DFT results

CuAlO2 (space group P3m1) was studied in SevenNet-0 (machine-learned potential), where its Voigt–Reuss–Hill shear modulus equals 25.08 GPa, its VRH-averaged elastic modulus E equals 70.24 GPa, its stiffness matrix element C11 equals 184.1 GPa, its stiffness matrix element C12 equals 106.9 GPa, its stiffness matrix element C13 equals 85.97 GPa and its stiffness matrix element C33 equals 144.2 GPa. rhombohedral Al2GaInO6 (space group R3) was studied in SevenNet-l3i5 (machine-learned potential), where its Voigt–Reuss–Hill shear modulus equals 91.45 GPa, its VRH-averaged elastic modulus E equals 237.0 GPa, its stiffness matrix element C11 equals 355.8 GPa, its stiffness matrix element C12 equals 149.6 GPa, its stiffness matrix element C13 equals 106.2 GPa and its stiffness matrix element C33 equals 316.6 GPa.